DFT results

Calculations on clinopyroxene ZnSiO3 (C2/c) with r2SCAN meta-GGA yield an upper limit of the phonon spectrum of 1125 cm-1, a maximum ωLO(Γ) of 1125 cm-1, an average phonon frequency of 461 cm-1, a first-moment Debye temperature of 885 K, a largest frequency gap in the phonon band structure of 50 cm-1 and a zero-point vibrational energy of 85.7 meV per atom.